r²SCAN+U gives Ca2Ni3O8 [C2/m] (at 300 K) a median phonon MFP for thermal transport of 72 nm, a median vg (heat carriers) of 3.9 km/s and a median phonon lifetime (heat-carrying modes) of 16 ps.